- AgMn<sub>2</sub>Sc<sub>3</sub> (P4/mmm): DFT-r2SCAN (remark: doubtful: it relaxed to a cell whose proportions differ from the given one's by over 8%) formation energy from the elements -0.15 eV/atom
- Cr2Ru5Rh5 (P4mm), P4mm order with 62% unlike pairs: MS2 (remark: doubtful: it includes the strain energy of another functional's geometry) formation energy from the elements 0.08 eV/atom
- As<sub>3</sub>BiGaIn<sub>3</sub> (Cm): PET-MAD-S 1.6+D3(BJ) (machine-learned potential) formation energy from the elements -0.24 eV/atom
- Y6Te2S (C2/m): vdW-DF-C09 (remark: doubtful: it includes the strain energy of another functional's geometry) formation energy from the elements -1.01 eV/atom
- Cu<sub>6</sub>HfY<sub>2</sub> (P6/mmm): DFT-HSE06 (remark: doubtful: it includes the strain energy of another functional's geometry) formation energy from the elements -0.12 eV/atom
- V3Re3Sb2 (R32): DFT-r2SCAN formation energy from the elements 0.06 eV/atom
- chalcopyrite AgAlS<sub>2</sub>: MS2 (remark: doubtful: it includes the strain energy of another functional's geometry) formation energy from the elements -0.81 eV/atom
- AgO<sub>3</sub>Pr (R-3c): SevenNet-0 (machine-learned potential) formation energy from the elements -1.61 eV/atom
- C<sub>4</sub>Hf<sub>2</sub>SiZr (R3m): DFT-HSE06 (remark: doubtful: it includes the strain energy of another functional's geometry) formation energy from the elements -0.52 eV/atom
- LaZrPd2Ge2 (P-3m1): DFT-r2SCAN formation energy from the elements -0.96 eV/atom
- BiPdSn (R3m): DFT (LDA) (remark: doubtful: it includes the strain energy of another functional's geometry) formation energy from the elements -0.11 eV/atom
- GeSbTe<sub>3</sub> (R-3): MACE-MPA-0+D3(BJ) (machine-learned potential) formation energy from the elements -0.08 eV/atom
- AlTaTi<sub>2</sub> (P4/mmm): mBEEF formation energy from the elements -0.22 eV/atom
- Sc3PtCu2 (P4/mmm): DFT-r2SCAN formation energy from the elements -0.64 eV/atom
- AuPdSn<sub>4</sub> (I-4m2): DFT-PBEsol formation energy from the elements -0.18 eV/atom
- C<sub>2</sub>InSnV<sub>4</sub> (P-6m2): DFT-r2SCAN formation energy from the elements -0.43 eV/atom
- Au<sub>4</sub>Ba<sub>2</sub>GaZn<sub>3</sub> (P-4m2): MACE-MPA-0 (machine-learned potential) formation energy from the elements -0.52 eV/atom
- H8TiN2F6 (P-3m1): rev-vdW-DF2 formation energy from the elements -1.73 eV/atom
- Ag<sub>2</sub>Ga<sub>3</sub>SnZr<sub>2</sub> (Fmmm): SevenNet-0 (machine-learned potential) (remark: doubtful: it relaxed to a cell whose proportions differ from the given one's by over 8%) formation energy from the elements -0.36 eV/atom
- CrKO<sub>6</sub>Os (P312): TM (remark: doubtful: it includes the strain energy of another functional's geometry) formation energy from the elements -1.41 eV/atom
- CaCu (P6<sub>3</sub>/mmc): SevenNet-l3i5 (machine-learned potential) formation energy from the elements -0.12 eV/atom
- ordered K<sub>2</sub>MgSn<sub>0.5</sub>Si<sub>0.5</sub> (Amm2): DFT-r2SCAN formation energy from the elements -0.13 eV/atom
- CuGaSnSe4 (Imma): DFT-r2SCAN formation energy from the elements -0.44 eV/atom
- Ir2Ag3Cu2 (C2/m): TM (remark: doubtful: it includes the strain energy of another functional's geometry) formation energy from the elements 0.34 eV/atom
- Au<sub>3</sub>Mn (I4/mmm): MS-B86bl (remark: not the ground state; doubtful: it includes the strain energy of another functional's geometry) formation energy from the elements -0.22 eV/atom
- BiNaO<sub>6</sub>Pb<sub>2</sub> (C2/m): DFT-PBEsol formation energy from the elements -1.02 eV/atom
- Fe<sub>2</sub>NbV<sub>3</sub> (P4/mmm): r2SCAN+rVV10 (remark: doubtful) formation energy from the elements 0.00 eV/atom
- Mg5S3Se2 (Cm): DFT-r2SCAN formation energy from the elements -1.57 eV/atom
- BiFeO<sub>6</sub>Tl<sub>2</sub> (R3): r2SCAN+rVV10 (remark: not the ground state) formation energy from the elements -1.10 eV/atom
- AlCo<sub>7</sub>RuTa<sub>3</sub> (P3m1): PET-OMat-S (machine-learned potential) formation energy from the elements -0.25 eV/atom
- PdRhSc<sub>2</sub> (P4/mmm): DFT-PBEsol formation energy from the elements -0.96 eV/atom
- AuFe<sub>2</sub>Ni<sub>4</sub>Pd (P4/mmm): SevenNet-0 (machine-learned potential) formation energy from the elements 0.06 eV/atom